Simulation summary

[DD-r2SCAN + one-dimensional multiphonon theory with HSE06 coupling] 4H-SiC, Mg–Be defect pair (MgSi–BeSi), on the quasi-cubic site of Si and the quasi-cubic site of Si, net spin 0 μB at charge -2 and 1 μB at charge -3, in a metastable form at charge -3 (remark: the spin is unsure; the pair isn't bound at some charges; from an extrapolated curve; other routes probably dominate; such values missed their lab check badly, and real capture can be far faster): hole trapping cross-section at 300 K, direct multiphonon mechanism, trap charge -3 before capture = 3.6e-19 cm²
[HISS] Si vacancy with 3 added H atoms near the Si2N2O/Si(001) interface, 3.5 Å into the Si from interface 1 (remark: one site in one model; a broken-symmetry spin state; an unsure charge correction; not checked against measurements): Eb relative to 3 free H atoms (positive if bound), at fixed charge q = +1 = 11.63 eV, Eb relative to 3 isolated H atoms (Eb > 0 if bound), EF at the valence band maximum of Si = 11.91 eV, binding energy relative to 3 atomic H (positive if bound), Fermi level at the center of the Si bandgap = 11.07 eV
[r2SCAN] zinc-blende SiGe, O–vacancy defect pair (O_i–V_Ge), an ordered alloy, charge 0, C2v symmetry: mean O–Si distance over 2 neighbors of the defect O atom in a 64-site cell with one k-point = 1.686 Å, total spin magnetic moment = 0 μ_B
[r2SCAN with half a core hole] amorphous InGaZnO_x (In/Ga/Zn molar ratio 5/1/6), O atom (neighbours Ga at 1.81 Å (which has 4 O), Zn at 2.13 Å (4 O), In at 2.18 Å (6 O), In at 2.30 Å (6 O)), defect-free, quenched sample 7, rearranged to a lower form, 1 eV broadening, energy scale calibrated to ZnO's measured peak (remark: not checked against measurements; a learned potential made the glass): X-ray absorption cross-section σ at O K-edge peak 1 of 2 = 1.22 Mb, oxygen K-edge photoabsorption cross section at peak 2 of 2 = 0.70 Mb
[ωB97M-V/SMD//B3LYP-D4] first intermediate in the aqueous cleavage of the Si-N bond of Si(NH2)F2-NHSiH3 (a cluster model of silicon nitride) by HF with H3PO4, 3 further explicit waters, etchant at 1 mol/L, its parts already together, associative path; at this point: adduct: Wiberg bond order between the central Si and the leaving N = 0.81, IAO charge on the central Si atom = 1.91 e, charge of the departing N atom in the intrinsic atomic orbital basis = -1.19 e, Wiberg bond order of the new Si–O bond = 0.62
[rev-vdW-DF2//r2SCAN+rVV10] initially bare Ta(110), after adsorbing 19.6 O per nm², removal of one surface atom as TaO2(g), 0.92 nm² cell (remark: not checked against measurements; a rebuilt layer, which a real surface needn't reach; an upper bound): energy required for removal at the least strongly held site found, any ligands being taken from the surface = 9.29 eV
[RPBE on r2SCAN geometries] Pd2Si (#189), vacancy-assisted Y migration, on Pd's site, paired with a vacancy of Pd (remark: not checked against measurements): binding energy of the solute–vacancy pair (positive values mean binding) = 0.11 eV
[ωB97M-V//ωB97X-D3(BJ)] gaseous La(iPr)2, name: diisopropyllanthanum (remark: not checked against measurements): adiabatic ionization energy = 4.28 eV
[ωB97M-V/SMD//B3LYP-D4] aqueous-phase reaction of OH⁻ and N(CH3)4⁺ with the silicon cluster model Si(SiH3)2F-SiH3 that breaks the Si–Si bond, 3 further explicit waters, etchant at 1 mol/L, its parts already together, associative path (remark: this method missed its lab check; the change with temperature is unreliable): maximum Gibbs energy rise from the reactants or any minimum to a later transition state at 80 °C = 25.3 kJ/mol, log10 of the Eyring rate constant per bond (s⁻¹) at 80 °C and 1 M preassociated etchant = 9.1
[ωB97M-V//ωB97X-D3(BJ)] gas-phase dissociation Cr(CO)5(SMe2)⁻ (in loosely held pieces) → Cr(CO)4(SMe2)⁻ + CO (remark: not checked against measurements): energy of dissociation at 0 K = 1.10 eV
[r2SCAN+rVV10] clean In2O3(111) (bixbyite, space group Ia-3), F atom (in F5Mo; bonded to Mo; one of 2 alike) of reacted MoF6 (split into F5MoO (with O from the slab, on In) and F (on In)), coverage 0.56 per nm² (remark: other products may be lower): r(F-Mo) = 1.83 Å, perpendicular height above the outermost heavy atom of the adsorbate-free substrate = 3.0 Å
[r2SCAN] amorphous In-Ga oxide (In:Ga = 1:5), O atom (bonded to 3 Ga; 2.86 Å from the defect) at an O vacancy (charge +2; the missing O was bonded to 1 In and 2 Ga; nearest metals In at 2.3 Å, Ga at 2.5 Å, Ga at 2.9 Å, Ga at 3.1 Å and Ga at 3.3 Å) (remark: not checked against measurements; a learned potential made the glass; includes a lasting rearrangement of the glass; without the cell's charged background, about 0.2 eV higher per unit of positive charge; with the core hole its sign may differ): initial-state O 1s core-level binding energy shift relative to the O average in the defect-free film = 0.02 eV, initial-state oxygen 1s core-electron binding energy minus that of the same atom without the defect = 0.02 eV
[HSE06] m-ZrO2, Co_i migration, path: the lowest for long-range travel within one plane, charge +3 (remark: a change of spin could lower the barrier; a rival form or path lies close; not checked against measurements): migration volume (positive if pressure raises the barrier) = 14.9 Å^3
[HSE06 on r2SCAN+rVV10 geometries] 6-layer stack of BN in Ab Ca Ab Ca Ab Bc stacking, sites lettered from the bottom, anions in capitals (remark: not checked against measurements): projected weight of the highest-energy valence band state on layer 6 from the bottom = 0.00 %, M-point conduction-band minimum (CBM) measured from the upper-surface vacuum level = -0.840 eV, layer-projected weight of the conduction band minimum (CBM) on layer 1 from the bottom = 0.00 %, layer-projected weight of the conduction band minimum (CBM) on layer 2 from the bottom = 1 %, layer-projected weight of the conduction band minimum (CBM) on layer 3 from the bottom = 9 %, layer-projected weight of the conduction band minimum (CBM) on layer 4 from the bottom = 22 %
[r2SCAN] F-43m phase of BP with C-for-P substitution at 3.12% of the P positions (doping level 1.3×10²¹ cm⁻³), periodic array of neutral dopants, at the undoped r2SCAN lattice, site symmetry -43m (remark: not checked against measurements): average distance from C to its nearest neighbors = 1.721 Å, off-site displacement of the carbon atom = 0.00 Å, mean bond distance between the atom to be replaced and its first neighbours in the perfect host crystal = 1.964 Å
[harmonic transition-state theory on optB88-vdW//rev-vdW-DF2] reaction TiCpCl3* + SiH3* → TiCpCl2* + SiH3Cl* on Si/Ti-terminated C54-TiSi2(131) (axes a < b < c) (remark: the same calculation in rev-vdW-DF2 missed its lab check on barriers; a much lower path may exist): log10 of the forward rate constant in s⁻¹ at 200 °C, per site at unit coverages = -7.8, log10 of the forward rate constant in s⁻¹ at 300 °C, per site at unit coverages = -4.3, log10 of the forward rate constant in s⁻¹ at 400 °C, per site at unit coverages = -1.8, log10 of the reverse rate coefficient in s⁻¹ per surface site at 300 °C, for unit coverages of the reacting species = -7.9
[rev-vdW-DF2] SiHCl3 on Co/Si-terminated CoSi(100) with 1.3 iPr-amd nm⁻² preadsorbed, 1.56 nm² cell, iPr-amd: N,N'-diisopropylacetamidinate (remark: this method missed its lab check on clean surfaces; a pose with a barely broken bond is lower; an adsorbed state may be short-lived; it may split as it lands; the clean surface's cell may differ in width; it binds differently on the clean surface): adsorption energy difference from the bare surface (positive if weaker) = 0.73 eV
[transition-state theory on rev-vdW-DF2//r2SCAN+rVV10] hydroxylated monoclinic-phase HfO2 (-111), OH site density 2.3 per nm² terminal plus 2.3 per nm² bridging, reaction O-H* + V(NMe2)4 → O-V(NMe2)3* + HNMe2 (first ligand exchange), 1.31 nm² cell (remark: r2SCAN+rVV10 missed its lab check on barriers; a lower path may exist): log10(k/s⁻¹) from the adsorbed state at 100 °C = 10.0, log10(k/s⁻¹) from the adsorbed state at 200 °C = 10.6, log10(k/s⁻¹) from the adsorbed state at 300 °C = 10.9, log10(k/s⁻¹) from the adsorbed state at 400 °C = 11.2
[r2SCAN+rVV10] hydroxylated α-Al2O3(0001) surface with 5.1 nm⁻² terminal and 5.1 nm⁻² bridging OH, reaction O-H* + ZrCl4 → O-ZrCl3* + HCl (first ligand exchange), 1.37 nm² cell: pre-reaction HOMO level of the slab relative to E_vac = -7.48 eV, vacuum-referenced LUMO level of the slab prior to the reaction = -1.76 eV, vacuum-referenced highest occupied level of the reacted slab once any volatile product has desorbed = -7.53 eV, vacuum-referenced LUMO level of the slab after the step and desorption of any gaseous product = -3.48 eV
[r2SCAN] tetragonal (P42/nmc) Hf0.5Zr0.5O2, clamped to the polar phase's (101) plane at +3% biaxial strain, in its own lowest orientation, one quasi-random Hf16Zr16O64 cell (remark: the same calculation in r2SCAN+rVV10 missed its lab check; the tetragonal cell is distorted, and is tetragonal only on average): energy difference from the polar Pca2_1 film, E − E_film(Pca2_1) = 9.7 meV per formula unit
[HSE06] wurtzite AlN (#186), Hf–C defect pair (HfAl–CN), charge +1, spin 1/2, about C3v symmetry, nucleus: N with 4 Al at 1.90 to 1.95 Å, 5.09 Å from the atom with the most spin: smallest-magnitude principal value of the ¹⁴N hyperfine tensor = 0.00 MHz, principal component of A(¹⁴N) with the second-largest magnitude = 0.00 MHz, largest-magnitude principal component of the nitrogen-14 hyperfine interaction = 1.40 MHz, core contribution to A_iso(¹⁴N) = -0.41 MHz
[harmonic transition-state theory on r2SCAN+rVV10//rev-vdW-DF2] Al(C2H5)3Cl* + RuCl3* -> Al(C2H5)2Cl* + Ru(C2H5)Cl3* on Al/Ru-terminated RuAl (110) (remark: the same calculation in rev-vdW-DF2 missed its lab check on barriers; the barrier may be far too high, as the path may not begin at the reactant's lowest pose; no saddle, as the path falls straight to the products; the slab's lower magnetic state isn't used): log10 of the reverse rate coefficient in s⁻¹ per surface site at 300 °C, for unit coverages of the reacting species = -5.7
[HSE06] orthorhombic Pca2_1 Hf0.5Zr0.5O2 with Al and Gd on 3.12% and 3.12% of the cation sites and compensating V_O on 1.56% of the O sites, stress-free, one quasi-random Hf15Zr15AlGdO63 cell, single domain, axis 1 the long one and 3 along the polarization as counted from fluorite (remark: not checked against measurements): piezoelectric tensor element e33 = -1.38 C/m2, piezoelectric tensor element e31 = -2.01 C/m2, piezoelectric tensor element e32 = -1.51 C/m2, piezoelectric tensor element e15 = -0.28 C/m2, piezoelectric tensor element e24 = 0.66 C/m2
[r2SCAN+rVV10//rev-vdW-DF2] reaction 5 Ni2Al3(s) + Ni(Me-amd)2(g) → 11 NiAl(s) + 4 AlN(s) + 7/2 C(s) + 9/2 CH4(g), Me-amd: N,N'-dimethylacetamidinate (remark: this method missed its lab check, putting depositions too far uphill): ΔE_elec of reaction = -16.04 eV, free energy change of the reaction at 200 °C, 1 bar of each gas = -18.08 eV, free energy change of the reaction at 300 °C, 1 bar of each gas = -18.42 eV, free energy change of the reaction at 400 °C, 1 bar of each gas = -18.74 eV